First-principles data

crystal & case & method & remark & quadrupole coupling C_Q of ¹¹⁵In [MHz] \\
\hline
amorphous oxide with a metal composition of In:Ga:Zn = 3:2:1 & In atom (bonded to 5 O; to 6 O without the defect; 2.50 Å from the defect) at an O vacancy (charge 0; the missing O was bonded to 3 In; nearest metals In at 1.9 Å, In at 1.9 Å, In at 2.5 Å, In at 3.0 Å and Ga at 3.4 Å) & LAK on r2SCAN geometries & such values missed their lab check, which had only other elements; a learned potential made the glass & 188 \\